Calculated properties

When the ligand transfer F* + CF3COOH → CF3COO* + HF, which hands CF3COO to a top La atom (originally bonded to 9 F) on (0001) LaF3 surface (lateral cell area of 1.33 nm²) is calculated with RPBE//r2SCAN+rVV10 (remark: not checked against measurements), the pre-reaction adsorption energy, negative for a bound state is -0.03 eV, the ΔE (separated reactants → separated products) is 0.45 eV, the ΔE from separated reactants to adsorbed products, prior to desorption is 0.16 eV and the E_des of the gaseous product is 0.28 eV.
We ran LAK on r2SCAN geometries on an O atom (neighbours Zn at 1.91 Å (which has 4 O), Zn at 1.93 Å (4 O), In at 2.12 Å (4 O); 2.85 Å from the defect) at an O vacancy holding two H (charge 0; as two H on metals; the missing O was bonded to 2 In, 1 Ga and 1 Zn; nearest metals Zn at 2.1 Å, Ga at 2.1 Å, In at 2.2 Å, In at 2.3 Å and In at 3.4 Å) in amorphous In-Ga-Zn-O (In:Ga:Zn = 5:1:3) (remark: such values missed their lab check; a learned potential made the glass) and found that its C_Q(¹⁷O) is 4.03 MHz and its EFG asymmetry parameter η is 0.34.
When Al on Mg's site next to Ti on Mg's site in MgO (Fm-3m) (charge 0, spin 3/2, about C2v symmetry, nucleus: Mg with 6 O at 2.09 to 2.33 Å, 2.95 Å from the atom with the most spin, mean of 2 alike) is calculated with DD-PBE0 on HSE06 geometries, the ²⁵Mg quadrupolar coupling constant CQ is 6.07 MHz and the spin density integrated over the atom's Voronoi cell is 0.034 electrons.
When a single Ru adatom on a pseudomorphic Ru overlayer one atomic layer thick on Pt(111) is calculated with transition-state theory on RPBE with PBEsol's prefactor (remark: not checked against measurements; the added element's arrangement is assumed), the site-to-site jump frequency per path along the easiest direction at 25 °C is 3700 s⁻¹, the site-to-site jump frequency per path along the easiest direction at 100 °C is 230000 s⁻¹, the site-to-site jump frequency per path along the easiest direction at 250 °C is 2.6e+07 s⁻¹ and the site-to-site jump frequency per path along the easiest direction at 400 °C is 3.6e+08 s⁻¹.
When the reaction SiH2Cl2* → SiHCl2* + H* on Si-terminated C54-TiSi2(111) precovered with 4.4 CH3CH(CH3)O per nm² (1.36 nm² cell) is calculated with rev-vdW-DF2 (remark: this method missed its lab check on clean surfaces' barriers; the surface itself rearranges; the layer rearranges into a higher form than its reference, and a lower one may exist; an adsorbed state may be short-lived; the layer has a lower arrangement that the search missed; counts from the reactant's rearranged layer; the top may be too high, as its layer is in a higher form than the reactant's; the search may have missed a lower arrangement of the layer; getting through the layer probably has a higher barrier), the activation barrier for the back reaction starting from separately adsorbed products is 0.70 eV.
We ran HSE06 on near-interface Zn_Al in an a-Al2O3/a-InGaZnO4 stack (interface 1, depth 0.0 Å into a-InGaZnO4, 5 oxygen neighbors) (remark: one site in one model) and found that its M_tot (spin) for charge state +1 is 0.00 μ_B, its minimum bond length at the Zn atom (Zn–O bond), charge state +1 is 1.842 Å and its intrinsic atomic orbital charge, Zn atom, q = +1 is 1.55 e.
When a Ga antisite on the P site (Ga_P) in gallium(III) phosphide (charge +1, spin 3/2, about Td symmetry, nucleus: Ga with 4 P at 2.35 to 2.37 Å, 5.97 Å from the atom with the most spin, mean of 12 alike) is calculated with HSE06 (remark: the ground state is unsure; the isotropic part lacks core polarization), the A_iso(⁶⁹Ga) is 11.4 MHz and the dipolar hyperfine coupling T(⁶⁹Ga) (A∥ = A_iso + 2T) is 1.99 MHz.
We ran HSE06 on r2SCAN geometries on an O atom (bonded to 3 In; 3.05 Å from the defect) at an O vacancy (charge 0; the missing O was bonded to 3 In; nearest metals In at 1.7 Å, In at 2.1 Å, In at 2.5 Å, In at 3.1 Å and In at 3.1 Å) in amorphous In-Ga-Zn-O (In:Ga:Zn = 4:1:1) (remark: such values missed their lab check; a learned potential made the glass; it may ionize in a larger cell) and found that its C_Q(¹⁷O) is 4.71 MHz.
We ran ωB97M-V/C-PCM//B3LYP-D4 with no outer waters and a literature proton hydration energy on the aqueous acid–base equilibrium [Pd(C2O4)(H2O)2] ⇌ H⁺ + [Pd(C2O4)(OH)(H2O)]⁻ (ligand, in any protonation state: oxalate) (remark: the same calculation in ωB97M-V/SMD missed its lab check) and found that its −log₁₀ Ka (T = 25 °C) is 3.8.
We ran r2SCAN on HSE06 geometries on a Sr substitutional on Hf complexed with an interstitial H atom (Sr_Hf–H_i) in m-hafnia (charge 0, spin 1/2, about C1 symmetry, nucleus: Hf with 7 O at 2.02 to 2.44 Å, 2.03 Å from the atom with the most spin) (remark: this charge is never the stable one) and found that its spin density integrated over the atom's Voronoi cell is -0.014 electrons.
When an O atom (bonded to 1 In and 2 Ga; 3.87 Å from the defect) at an O vacancy with two H 4.0 and 5.8 Å away (charge +2; as one H on metal and a hydroxyl; the missing O was bonded to 3 Ga; the metals nearest to the vacant site are Ga at 2.1 Å, Ga at 2.2 Å, Ga at 2.6 Å, Ga at 2.8 Å and Ga at 3.0 Å) in amorphous oxide of In and Ga in the atomic ratio 1:5 is calculated with HSE06 on r2SCAN geometries (remark: such values missed their lab check; a learned potential made the glass; includes a lasting rearrangement of the glass), the C_Q(¹⁷O) is 6.09 MHz.
When a lone Pd adatom at a B-type step edge on the Pd(111) surface is calculated with transition-state theory on PBEsol (remark: the same calculation in r2SCAN+rVV10 missed its lab check on barriers; the program warned about an electronic state; the prefactor is assumed, and may be tenfold off), the per-path rate constant for interlayer exchange down the step at 25 °C is 7.3e+06 s⁻¹, the per-path rate constant for interlayer exchange down the step at 100 °C is 8.9e+07 s⁻¹, the per-path rate constant for interlayer exchange down the step at 250 °C is 1.5e+09 s⁻¹ and the per-path rate constant for interlayer exchange down the step at 400 °C is 7.5e+09 s⁻¹.
When the reaction AlHF* → AlF* + H* on Al/Ru-terminated RuAl(110) is calculated with harmonic transition-state theory on optB88-vdW//rev-vdW-DF2 (remark: the same calculation in rev-vdW-DF2 missed its lab check on barriers), the log₁₀ of the forward rate constant kf (s⁻¹) at 200 °C is 12.1, the log₁₀ of the forward rate constant kf (s⁻¹) at 300 °C is 12.3 and the log₁₀ of the forward rate constant kf (s⁻¹) at 400 °C is 12.5.
When the etch reaction MgF2(s) + 2 N2H4(g) → MgF2(N2H4)2(g) of bulk MgF2 (P42/mnm) is calculated with RPBE//r2SCAN+rVV10 (remark: only r2SCAN+rVV10 has a lab check's verdict), the ΔE_rxn per atom removed (overall reaction) is 1.10 eV.
When the O atom (of those within 4 Å) whose 1s level changes most at an O vacancy (charge 0) in amorphous oxide of In and Zn in the atomic ratio 1:3 is calculated with r2SCAN with a full core hole (remark: such values missed their lab check; a learned potential made the glass; most sites may ionize in a larger cell; some sites aren't minima in HSE06; some sites include a lasting rearrangement of the glass), the ΔE_onset (O K-edge XAS, same atom with defect minus without, max over 27 sites) is 0.34 eV, the standard deviation (1σ) of the O K-edge absorption onset shift over 27 sites is 0.26 eV, the O K-edge onset shift relative to the same atom without the defect, averaged over the 3 sites bonded to 2 In and 2 Zn is -0.33 eV, the O K-edge onset shift relative to the same atom without the defect, averaged over the 4 sites bonded to 3 In and 1 Zn is -0.45 eV, the O K-edge onset shift relative to the same atom without the defect, averaged over the 11 sites bonded to 1 In and 3 Zn is -0.20 eV and the shift of the O K-edge absorption onset relative to the same atom without the defect, mean over the 7 sites bonded to 4 Zn is -0.15 eV.
We ran DLPNO-CCSD(T)/CBS//B3LYP-D4 plus ωB97M-V/SMD solvation on the aqueous reaction SiF3-NHSiH3 + OH⁻ (Si–N scission, SiN_x cluster model) (1 M etchant, 4 more waters treated explicitly, associative channel) (remark: this method missed its lab check; ωB97M-V's Si-N barriers are far below those from measured etch rates) and found that its activation free energy at 25 °C (largest rise from the reactants or any earlier minimum) is 59.3 kJ/mol and its common logarithm of the transition-state theory (TST) rate per bond per second in 1 molar etchant at 25 °C is 2.4.
When P on Cl's site in free-standing monolayer ZrNCl (β) is calculated with rev-vdW-DF2 (remark: such values missed their lab check), the trap level Et − Ev (0/-) is 1.78 eV, the trap depth Ec − Et (0/-) is 0.14 eV, the position of the 0/-1 defect transition level relative to E_vac is -5.10 eV, the trap level Et − Ev (-/2-) is 2.16 eV, the trap depth Ec − Et (-/2-) is -0.25 eV and the position of the -1/-2 defect transition level relative to E_vac is -4.72 eV.
We ran r2SCAN on HSE06 geometries on a Ta substitutional on Al (Ta_Al) in aluminum nitride (charge +1, spin 1/2, about Cs symmetry, nucleus: Ta with 5 N at 1.96 to 2.78 Å, part of the defect and with the most spin) and found that its spin density integrated over the atom's Voronoi cell is 0.662 electrons.
We ran r2SCAN on a free-standing 1.85 nm thick (111) film of ScAl (Pm-3m) (19 atomic layers, both faces Al-terminated) and found that its relaxed interlayer spacing d_1,2 (layers numbered from the top) is 0.768 Å, its relaxed interlayer spacing d_2,3 (layers numbered from the top) is 0.910 Å and its relaxed interlayer spacing d_3,4 (layers numbered from the top) is 1.110 Å.
We ran r2SCAN on an O atom (bonded to 2 In and 1 Zn; to 2 In and 2 Zn without the defect; 2.65 Å from the defect) at interstitial H (charge +1; as a hydroxyl; nearest metals Zn at 2.5 Å, In at 2.6 Å, In at 2.7 Å, In at 3.1 Å and Zn at 3.1 Å) in amorphous In-Zn oxide (In:Zn = 2:1) (remark: such values missed their lab check; a learned potential made the glass; includes a lasting rearrangement of the glass) and found that its C_Q(¹⁷O) is 5.97 MHz and its EFG asymmetry parameter η is 0.58.
We ran RPBE//rev-vdW-DF2 on AlH3(N(CH3)3) adsorbed on Ir(111) precovered with 2.5 Me-amd per nm² (1.61 nm² cell, Me-amd: N,N'-dimethylacetamidinate) (remark: the same calculation in rev-vdW-DF2 missed its lab check on clean surfaces; it may split as it lands) and found that its ΔE_ads (negative for stable adsorption) is -1.55 eV.
We ran harmonic transition-state theory on RPBE//rev-vdW-DF2 on H2* dissociation to 2 H* on Mo(321) pre-covered with 6.3 I atoms/nm² (simulation cell of 1.11 nm² in the surface plane) (remark: an adsorbed state may be short-lived; getting through the layer probably has a higher barrier; the saddle is mainly another motion than the bond's breaking) and found that its log₁₀ of the forward rate constant kf (s⁻¹) at 200 °C is 6.9, its log₁₀ of the forward rate constant kf (s⁻¹) at 300 °C is 7.3 and its log₁₀ of the forward rate constant kf (s⁻¹) at 400 °C is 7.5.
When In on Ga's site next to Mn on Ga's site in wurtzite GaN (P63mc) (charge 0, spin 2, about Cs symmetry, nucleus: In with 4 N at 2.10 to 2.14 Å, part of the defect, 3.18 Å from the atom with the most spin) is calculated with HSE06, the CQ(¹¹⁵In) is -51.9 MHz, the EFG asymmetry parameter η is 0.89, the spin density integrated over the atom's Voronoi cell is 0.003 electrons, the PAW-sphere s spin population of the atom is 0.003 electrons and the atomic p spin population ρp (PAW sphere) is 0.002 electrons.
When the band of the antisymmetric deformation of CH3 bonded to N (2 modes per cell) at the reacting site after the step NMe2* → NMe* + CH3* (earlier: NMe2 is adsorbed alone) on bare Ru(0001) surface (lateral cell size 1.0 nm²) is calculated with PBEsol (remark: not checked against measurements; the product may have lower forms), the IR intensity per cell with the field normal to the surface is 0.0 km/mol.
We ran transition-state theory on RPBE//r2SCAN+rVV10 on the ligand transfer F* + AlH(CH3)2 → H* + AlF(CH3)2, which hands H to a top Al atom (originally bonded to 5 F) on a-AlF3 (lateral cell area of 1.39 nm²) (remark: r2SCAN+rVV10 missed its lab check on barriers; a higher saddle may lie on the way; one site of one small amorphous model; the barrier may be largely the molecule's release from another site; the products lie above the transition state) and found that its base-10 logarithm of the forward rate constant in s⁻¹ at 150 °C, with the adsorbed state as the initial state is 4.5, its base-10 logarithm of the forward rate constant in s⁻¹ at 250 °C, with the adsorbed state as the initial state is 6.1 and its base-10 logarithm of the forward rate constant in s⁻¹ at 350 °C, with the adsorbed state as the initial state is 7.3.
We ran r2SCAN+rVV10 on rescaled r2SCAN geometries on one H atom captured by the Ta monovacancy in tantalum disilicide (P6_222) (remark: not checked against measurements) and found that its log₁₀(N_vac/N_host) for a trapped H fraction of 0.5 at T = 100 °C is -8.8, its log₁₀(N_vac/N_host) for a trapped H fraction of 0.5 at T = 400 °C is -5.3 and its log₁₀(N_vac/N_host) for a trapped H fraction of 0.5 at T = 800 °C is -3.6.
We ran PBEsol on the band of the C-H stretch of CH bonded to two C and Ru (5 modes per cell) at the reacting site after the step O-H* + RuCpEt(CO)2 → O-Ru(C5H5)(CO)2* + C2H6 on alpha-cristobalite SiO2 (101) surface carrying 4.9 × 10¹⁴ single silanols/cm² (lateral cell size 1.6 nm²) (remark: such values missed their lab check in r2SCAN+rVV10; the product may have lower forms) and found that its intensity-weighted average harmonic wavenumber is 3158 cm⁻¹.
When CHCCHO on Rh(100) is calculated with detailed balance with unit sticking on r2SCAN+rVV10//rev-vdW-DF2 (remark: the same calculation in rev-vdW-DF2 missed its lab check on binding energies), the common logarithm of the desorption rate coefficient k_des in s⁻¹ at 200 °C is -29.0, the common logarithm of the desorption rate coefficient k_des in s⁻¹ at 300 °C is -20.6 and the common logarithm of the desorption rate coefficient k_des in s⁻¹ at 400 °C is -14.7.
We ran r2SCAN on r2SCAN+rVV10 geometries on an O atom (bonded to Mo, and to Y of the surface) of intact adsorbed MoO2Cl2 on C-type (bixbyite) Y2O3(111) without adsorbates (θ = 0.52 nm⁻²) (remark: partly dissociated, with a bond stretched by over 18%; at best metastable, as a reacted form is lower) and found that its atoms-in-molecules (AIM) charge on O in the ground state is -0.95 e.
When Y on Mg's site in MgAl2O4 spinel (Fd-3m) is calculated with r2SCAN with HSE06 band edges + a polaron self-interaction correction (remark: less sure for a partly filled d or f shell; the host's gap may be too narrow; this method missed its lab check), the trap level Et − Ev (+/0) is 6.86 eV and the trap depth Ec − Et (+/0) is 0.32 eV.
When the reaction O-AlEt2* + O3 → O-AlEt(CH2CH2-OOOH)* (oxidant's insertion; following O-H* + AlEt3 → O-AlEt2* + C2H6; the grafted Al is bonded to one O and one OH of the surface) on hydroxylated (0001) surface of α-Al2O3 with a bridging OH density of 15.3 nm⁻² (1.37 nm² slab cell) is calculated with transition-state theory on RPBE//r2SCAN+rVV10 (remark: not checked against measurements; a barrierless path may exist; a lower path may exist; one determinant describes ozone poorly), the log₁₀ of the rate of crossing the barrier from the gas, per free site, in s⁻¹, at p = 1 Torr and T = 100 °C is -0.3, the log₁₀ of the rate of crossing the barrier from the gas, per free site, in s⁻¹, at p = 1 Torr and T = 200 °C is 0.2, the log₁₀ of the rate of crossing the barrier from the gas, per free site, in s⁻¹, at p = 1 Torr and T = 300 °C is 0.5 and the log₁₀ of the rate of crossing the barrier from the gas, per free site, in s⁻¹, at p = 1 Torr and T = 400 °C is 0.8.
We ran HISS + one-dimensional multiphonon theory with HSE06 coupling on a Cu substitutional on Al (Cu_Al) in rhombohedral LAO (R-3c) (total magnetic moment 1 μB for q = +1 and 2 μB for q = 0) (remark: such values missed their lab check badly, and real capture can be far faster) and found that its σp (direct multiphonon, 300 K, q = 0) is 1.4e-16 cm².